DFT results

crystal & system & functional & remark & minimum Al-Br distance between adsorbate Al and surface Br [Å] & largest change in Al-Cl bond length on adsorption [Å] \\
\hline
AlMe2Cl on Br-terminated Si(100)-(2×1) with one Br per dimer atom & adsorbed as the whole molecule, 0.85 per square nanometre & r2SCAN+rVV10 & at best metastable, as a reacted form is lower in r2SCAN+rVV10 & 3.01 & 0.022 \\